* tetragonal Ti₂PdCu₂(110) surface in P4/nmm, 4.5 Å film: r2SCAN work function 4.33 eV
* orthorhombic Ga₃NAs₂ in Pmm2, neutral nitrogen vacancy, 24-atom cell: r2SCAN (remark: doubtful) net spin moment of the cell 0.338 μB, largest spin moment on one atom 0.041 μB
* rhombohedral Cr₃PdN in R3̄m, palladium-site tin, 1 in 7: PBEsol (remark: not the ground state; doubtful) lattice constant a 5.370 Å, lattice constant c 6.585 Å, mean distance from the doped site to its 12 nearest neighbours 2.766 Å, change in volume per atom 1.000 %
* monoclinic Co₂Pt₄CuAl(010) surface in Cm, 6.8 Å film: r2SCAN surface energy 1.89 J/m2
* monoclinic HfS₃ in P2₁/m, hafnium-site magnesium, 25% Mg: r2SCAN+D3(BJ) (remark: doubtful: the cells may be in different spin or electronic states, so their differences needn't come from the stated change) calculated widest gap near the Fermi level 1.299 eV, calculated gap between filled and empty levels 1.299 eV; vs experiment: undoped HfS3 (ZrSe3 type, P21/m): optical gap = 2.8 eV (optical absorption)
* monoclinic ordered Ga₀.₆Al₀.₄P₀.₈Sb₀.₂ in Cm: PBEsol lattice constant c 16.28 Å, density 3.872 g/cm³, mean distance to the nearest neighbour 2.381 Å, mean distance from Sb to its 4 nearest neighbours 2.565 Å
* trigonal Rb₂LiRhBr₆(112̄0) surface in P3̄m1, 10.9 Å film: PBEsol electron affinity 4.45 eV
* triclinic ordered RbAlSe₁.₅S₀.₅ in P1: r2SCAN formation energy -1.40 eV/atom
* Sc2Rh6B in Fm-3m, (111) surface, 4.6 Å film: PBEsol density of states within about 0.2 eV of the Fermi level 1.059 states/eV per atom
* hexagonal LaCo in P6₃/mmc: PBEsol+DMFT largest lasting moment of a d shell in the paramagnet 0.431 μB, largest instantaneous moment of a d shell 1.471 μB
* cubic Rb₂OsF₆ in Fm3̄m, neutral interstitial fluorine, 36-atom cell, from the pure elements: SevenNet-l3i5 (machine-learned potential) formation energy -2.03 eV
* tetragonal Fe₄CoPt₃(100) surface in I4/mmm, 3.8 Å film: PBEsol density of states within about 0.2 eV of the Fermi level 1.164 states/eV per atom, largest spin moment on one atom 3.039 μB